Q: What does r2SCAN+D4+SOC give for In3GaTe2Se2 in Pm?
A: The volume is 31.9 Å³/atom.